Q: What does PBEsol ΔSCF on r²SCAN geometries give for substitutional Sc on the Al site complexed with substitutional Ge on the Al site (ScAl–GeAl) in 2H-aluminum nitride (charge +1, atom: Ge with 4 N at 1.85 to 1.89 Å, part of the defect) (remark: such values missed their lab check)?
A: The Ge 2p BE shift referenced to the germanium-on-aluminum defect with charge +1 is -0.06 eV.

Q: What does HSE06//r²SCAN+rVV10 give for the reaction HCl(g) → Cl(surface) + 1/2 H2(g) on initially bare diamond(100), with symmetric dimers (2×1), after adsorbing 11.9 Cl per nm² (1.01 nm² cell) (remark: r2SCAN+rVV10 missed its lab check on metals; r2SCAN+rVV10's magnetism here may be an artefact)?
A: The average ΔE of reaction over the coverage range from zero to the present coverage is -0.21 eV.